First-principles data

Y₃Zr₄ in P6₃/m, No. 176; DFT-r2SCAN; electrons outside the atoms per formula unit 0.02